Computed values

When tricarbonyl(trimethylenemethane)ruthenium adsorbed on a full inhibitor layer of butanethiol (bound by BuSH + F* → C4H9S* + HF; 4.2 per nm²), less one molecule per cell, on a-HfO2 (F coverage: 6.7 nm⁻²) (1.19 nm² cell) is calculated with optB88-vdW//r2SCAN+rVV10 (remark: not checked against measurements; one patch of a glass that a learned potential made; the slab has a lower form), the adsorption energy of the intact molecule, negative when bound is -0.95 eV.